First-principles data

Calculations on an individual Mo ad-atom on Mo(110) whose topmost layer has one in four atoms replaced by Zr with transition-state theory on r2SCAN+rVV10 (remark: not checked against measurements; the added element's arrangement is assumed) yield an adatom hop rate per path along the easy diffusion direction at 25 °C of 2.2e-19 s⁻¹, an adatom hop rate per path along the easy diffusion direction at 100 °C of 4.8e-13 s⁻¹, an adatom hop rate per path along the easy diffusion direction at 250 °C of 8.2e-06 s⁻¹ and an adatom hop rate per path along the easy diffusion direction at 400 °C of 0.084 s⁻¹.
With transition-state theory on PBEsol, we obtain for a single Cu adatom on the Ru(0001) surface alloy with 25 at.% Sn in the outermost layer (remark: not checked against measurements; the added element's arrangement is assumed) an adatom hop rate per path along the easy diffusion direction at 25 °C of 150 s⁻¹, an adatom hop rate per path along the easy diffusion direction at 100 °C of 17000 s⁻¹, an adatom hop rate per path along the easy diffusion direction at 250 °C of 3.5e+06 s⁻¹ and an adatom hop rate per path along the easy diffusion direction at 400 °C of 6.8e+07 s⁻¹.
With transition-state theory on RPBE with r2SCAN+rVV10's prefactor, we obtain for a single Ru adatom on the Ta(110) surface alloy with 25 at.% Cu in the outermost layer (remark: not checked against measurements; the added element's arrangement is assumed) an adatom hop rate per path along the easy diffusion direction at 25 °C of 0.00045 s⁻¹, an adatom hop rate per path along the easy diffusion direction at 100 °C of 0.69 s⁻¹, an adatom hop rate per path along the easy diffusion direction at 250 °C of 3000 s⁻¹ and an adatom hop rate per path along the easy diffusion direction at 400 °C of 310000 s⁻¹.
Calculations on a single Cu adatom on the W(110) surface alloy with 25 at.% Mg in the outermost layer with transition-state theory on r2SCAN+rVV10 (remark: not checked against measurements; the added element's arrangement is assumed) yield an adatom hop rate per path along the easy diffusion direction at 25 °C of 0.030 s⁻¹, an adatom hop rate per path along the easy diffusion direction at 100 °C of 21 s⁻¹, an adatom hop rate per path along the easy diffusion direction at 250 °C of 35000 s⁻¹ and an adatom hop rate per path along the easy diffusion direction at 400 °C of 2.2e+06 s⁻¹.
With transition-state theory on RPBE with r2SCAN+rVV10's prefactor, we obtain for a single Ir adatom on uncoated NiAl(110) (remark: the same calculation in r2SCAN+rVV10 missed its lab check on barriers) an adatom hop rate per path along the easy diffusion direction at 25 °C of 130 s⁻¹, an adatom hop rate per path along the easy diffusion direction at 100 °C of 15000 s⁻¹, an adatom hop rate per path along the easy diffusion direction at 250 °C of 3.4e+06 s⁻¹ and an adatom hop rate per path along the easy diffusion direction at 400 °C of 7e+07 s⁻¹.
Calculations on a single Ir adatom on Cu(111) under 3% of biaxial compression with transition-state theory on RPBE with r2SCAN+rVV10's prefactor (remark: not checked against measurements; only a scale, as the barrier is under 3 kT) yield an adatom hop rate per path along the easy diffusion direction at 250 °C of 2e+11 s⁻¹ and an adatom hop rate per path along the easy diffusion direction at 400 °C of 3.3e+11 s⁻¹.
With transition-state theory on PBEsol with r2SCAN+rVV10's prefactor, we obtain for a Co adatom on Nb(110) (remark: the same calculation in r2SCAN+rVV10 missed its lab check on barriers; functionals disagree on its spin) an adatom hop rate per path along the easy diffusion direction at 25 °C of 55000 s⁻¹, an adatom hop rate per path along the easy diffusion direction at 100 °C of 1.8e+06 s⁻¹, an adatom hop rate per path along the easy diffusion direction at 250 °C of 9.4e+07 s⁻¹ and an adatom hop rate per path along the easy diffusion direction at 400 °C of 8.5e+08 s⁻¹.
With transition-state theory on RPBE, we obtain for a Zr adatom on Ni(111) (remark: the same calculation in r2SCAN+rVV10 missed its lab check on barriers) an adatom hop rate per path along the easy diffusion direction at 25 °C of 2.8e+10 s⁻¹ and an adatom hop rate per path along the easy diffusion direction at 100 °C of 6.7e+10 s⁻¹.
With transition-state theory on RPBE with rev-vdW-DF2's prefactor, we obtain for a single Pd adatom on bare θ-TaN(0001), ending in Ta (remark: the same calculation in r2SCAN+rVV10 missed its lab check on barriers) an adatom hop rate per path along the easy diffusion direction at 25 °C of 3.4e+06 s⁻¹, an adatom hop rate per path along the easy diffusion direction at 100 °C of 5.1e+07 s⁻¹, an adatom hop rate per path along the easy diffusion direction at 250 °C of 1.1e+09 s⁻¹ and an adatom hop rate per path along the easy diffusion direction at 400 °C of 6.2e+09 s⁻¹.
With transition-state theory on r2SCAN+rVV10 with PBEsol's prefactor, we obtain for a Ru adatom on Rh(111) (remark: this method missed its lab check on barriers; functionals disagree on its spin; the slab's magnetism may be an artefact; only a scale, as the barrier is under 3 kT) an adatom hop rate per path along the easy diffusion direction at 400 °C of 2.4e+11 s⁻¹.
Calculations on a single Co adatom on Co(0001) with 1.5% in-plane biaxial tension with transition-state theory on RPBE (remark: not checked against measurements; only a scale, as the barrier is under 3 kT) yield an adatom hop rate per path along the easy diffusion direction at 250 °C of 1.3e+11 s⁻¹ and an adatom hop rate per path along the easy diffusion direction at 400 °C of 2.6e+11 s⁻¹.
With transition-state theory on rev-vdW-DF2, we obtain for Mo/TiN(111) (Ti-terminated, clean), single adatom (remark: the same calculation in r2SCAN+rVV10 missed its lab check on barriers; the search for paths was incomplete; a saddle lies slightly off the traced path; the program warned about an electronic state) an adatom hop rate per path along the easy diffusion direction at 25 °C of 7.9e+08 s⁻¹, an adatom hop rate per path along the easy diffusion direction at 100 °C of 4e+09 s⁻¹, an adatom hop rate per path along the easy diffusion direction at 250 °C of 2.5e+10 s⁻¹ and an adatom hop rate per path along the easy diffusion direction at 400 °C of 7.1e+10 s⁻¹.
Calculations on a single Mo atom adsorbed on monolayer 1T-SnS<sub>2</sub> with transition-state theory on r2SCAN+rVV10 (remark: this method missed its lab check on barriers; may depend on the cell and k-mesh; assumes that the spin changes freely along the path; functionals disagree on its spin; the prefactor is assumed, and may be tenfold off) yield an adatom hop rate per path along the easy diffusion direction at 25 °C of 2.7e-21 s⁻¹, an adatom hop rate per path along the easy diffusion direction at 100 °C of 1.7e-14 s⁻¹, an adatom hop rate per path along the easy diffusion direction at 250 °C of 1e-06 s⁻¹ and an adatom hop rate per path along the easy diffusion direction at 400 °C of 0.023 s⁻¹.
Calculations on a Mo adatom on Mg(0001) with transition-state theory on PBEsol with r2SCAN+rVV10's prefactor (remark: the same calculation in r2SCAN+rVV10 missed its lab check on barriers; only a scale, as the barrier is under 3 kT) yield an adatom hop rate per path along the easy diffusion direction at 25 °C of 1.3e+11 s⁻¹, an adatom hop rate per path along the easy diffusion direction at 100 °C of 2e+11 s⁻¹, an adatom hop rate per path along the easy diffusion direction at 250 °C of 3.2e+11 s⁻¹ and an adatom hop rate per path along the easy diffusion direction at 400 °C of 4.2e+11 s⁻¹.
Calculations on a single Au adatom on bare GaN(10-10) with transition-state theory on rev-vdW-DF2 with r2SCAN+rVV10's prefactor (remark: the same calculation in r2SCAN+rVV10 missed its lab check on barriers) yield an adatom hop rate per path along the easy diffusion direction at 25 °C of 1.1e+06 s⁻¹, an adatom hop rate per path along the easy diffusion direction at 100 °C of 2.4e+07 s⁻¹, an adatom hop rate per path along the easy diffusion direction at 250 °C of 8.2e+08 s⁻¹ and an adatom hop rate per path along the easy diffusion direction at 400 °C of 5.7e+09 s⁻¹.
With transition-state theory on PBEsol, we obtain for a single Mg adatom on Si(111), with one CH3 on each top Si atom (remark: the same calculation in r2SCAN+rVV10 missed its lab check on barriers; the prefactor is assumed, and may be tenfold off; only a scale, as the barrier is under 3 kT) an adatom hop rate per path along the easy diffusion direction at 25 °C of 5.5e+12 s⁻¹, an adatom hop rate per path along the easy diffusion direction at 100 °C of 7.1e+12 s⁻¹, an adatom hop rate per path along the easy diffusion direction at 250 °C of 1e+13 s⁻¹ and an adatom hop rate per path along the easy diffusion direction at 400 °C of 1.3e+13 s⁻¹.
Calculations on a single Ru adatom on monolayer WS2 with transition-state theory on r2SCAN+rVV10 (remark: this method missed its lab check on barriers) yield an adatom hop rate per path along the easy diffusion direction at 25 °C of 0.00054 s⁻¹, an adatom hop rate per path along the easy diffusion direction at 100 °C of 1.2 s⁻¹, an adatom hop rate per path along the easy diffusion direction at 250 °C of 7700 s⁻¹ and an adatom hop rate per path along the easy diffusion direction at 400 °C of 1e+06 s⁻¹.
Calculations on a lone copper adatom on a pseudomorphic Pt monolayer film on Ir(111) with transition-state theory on PBEsol with r2SCAN+rVV10's prefactor (remark: not checked against measurements; the added element's arrangement is assumed; only a scale, as the barrier is under 3 kT) yield an adatom hop rate per path along the easy diffusion direction at 400 °C of 1.3e+11 s⁻¹.
Calculations on a single H adatom on monolayer MoS2 with transition-state theory on rev-vdW-DF2 with r2SCAN+rVV10's prefactor (remark: the same calculation in r2SCAN+rVV10 missed its lab check on barriers) yield an adatom hop rate per path along the easy diffusion direction at 25 °C of 1.7e+09 s⁻¹, an adatom hop rate per path along the easy diffusion direction at 100 °C of 1e+10 s⁻¹, an adatom hop rate per path along the easy diffusion direction at 250 °C of 8.9e+10 s⁻¹ and an adatom hop rate per path along the easy diffusion direction at 400 °C of 3.1e+11 s⁻¹.
With transition-state theory on rev-vdW-DF2 with r2SCAN+rVV10's prefactor, we obtain for a single Rh adatom on uncoated MgO(100) (remark: the same calculation in r2SCAN+rVV10 missed its lab check on barriers; only a scale, as the barrier is under 3 kT) an adatom hop rate per path along the easy diffusion direction at 400 °C of 7.4e+10 s⁻¹.
Calculations on a single Cu atom adsorbed on monolayer WSe<sub>2</sub> with transition-state theory on rev-vdW-DF2 with r2SCAN+rVV10's prefactor (remark: the same calculation in r2SCAN+rVV10 missed its lab check on barriers) yield an adatom hop rate per path along the easy diffusion direction at 25 °C of 2.4e+10 s⁻¹, an adatom hop rate per path along the easy diffusion direction at 100 °C of 7e+10 s⁻¹ and an adatom hop rate per path along the easy diffusion direction at 250 °C of 2.4e+11 s⁻¹.